Calculations on HfNi2Sb (P63/mmc) with WC yield a D(E) averaged from about 0.2 eV below to about 0.2 eV above EF of 0.696 states/eV per atom.

With PBE, we obtain for Cs2FI (R-3m, rhombohedral) a volume per atom of 41.9 Å³/atom.

Calculations on In4Te2SeS (P3m1) (P3m1 order with 0% unlike pairs) with PBE+D4 (remark: doubtful: it includes the strain energy of another functional's geometry) yield an energy measured from that of the P3m1 ordering with an unlike-pair fraction of 25% of -1.941 meV atom⁻¹.

With PBE, we obtain for SnNbHfO6 (Imm2, orthorhombic) (remark: doubtful) a D(E) averaged from about 0.2 eV below to about 0.2 eV above EF of 0.144 states/eV per atom.

With PBEsol, we obtain for Co2P (Pnma) (-2.25% uniaxial strain along [001]) an energy relative to the unstrained structure of 5.090 meV atom⁻¹ and a uniaxial stress (tension positive) of -6.992 GPa.

Calculations on CdSnAs2 (R-3m) with revTPSS yield a volume per atom of 22.5 Å³/atom.

With PBEsol, we obtain for ZrSrO2Se (P4/mmm, tetragonal) a bulk modulus K of 109 GPa.

Calculations on TaNb3P4 (C2) (-3% biaxial strain in the (001) plane) with PET-OMat-S (machine-learned potential) yield a frequency of the lowest Γ-point optical mode (negative values denote imaginary frequencies) of 136.1 cm^-1.